Computed values

| crystal | space group | functional | remark | excess enthalpy over a mechanical mixture of C2 TiSiO₄ and C2 ZrSiO₄ [meV/atom] |
|---|---|---|---|---|
| triclinic ordered Zr₀.₅Ti₀.₅SiO₄ | P1 | DFT-PBEsol | doubtful: the cell and its end members may not have kept one structure | 15.33 |